First-principles data

Crystal  Space group  System  Method  Bader charge of the Re atom (defect charge +1) [e]  Bader charge of the Re atom (defect charge 0) [e]
GaAlSb2  P-4m2  Re on Al's site, an ordered alloy  r2SCAN+rVV10  0.02  -0.04